Computed values

According to DFT (r2SCAN), an O atom (neighbours Zn at 1.88 Å (which has 4 O), Ga at 1.93 Å (5 O), Zn at 1.93 Å (4 O)) in amorphous InGaZnO4 (cooled at 3 K/ps) (defect-free, quenched sample 3) (remark: not checked against measurements; a learned potential made the glass) has an initial-state O 1s binding-energy shift (relative to its element's mean in the defect-free film) of -0.35 eV.

At the HSE06 ΔSCF on r2SCAN+rVV10 geometries level, a surface O atom (bonded to H and Si; accepting an H bond from O, donating an H bond to O; 0.3 Å below the surface's top heavy atom; one of 5 alike) of α-quartz SiO2(10-10) with 7.6 vicinal silanols per nm² (remark: its lab check passed, but had no case like this) shows a core-level O 1s binding energy (from the vacuum level, calibrated to one measured line) of 538.89 eV and a core-level O 1s binding-energy shift (relative to the substrate's own line) of 0.80 eV.

At the PBEsol on HSE06 geometries level, Si on Hf's site in monoclinic HfO2 (space group P21/c) (charge -1, spin 1/2, about C1 symmetry, nucleus: O with 1 Si at 1.70 Å and 2 Hf at 2.13 Å, 1.7 Å from the atom with the most spin) shows an isotropic ¹⁷O hyperfine coupling a of -28.6 MHz, an axial ¹⁷O hyperfine coupling b (A∥ = a + 2b) of -7.37 MHz, a quadrupole coupling eQVzz/h of ¹⁷O of 2.32 MHz and a net spin on the atom (in its Voronoi cell) of 0.046 electrons.

At the DFT-PBEsol level, the band of the umbrella of CH3 bonded to Si (3 modes per cell) at the reacting site after the step Si-H* + SiMe3Cl → Si-SiMe3* + HCl on H–Si(100)(2×1) with one Si–H bond per dimer atom (1.2 nm² cell) (remark: not checked against measurements; the product may have lower forms) shows an infrared intensity (per cell, field normal to the surface) of 4.0 km/mol.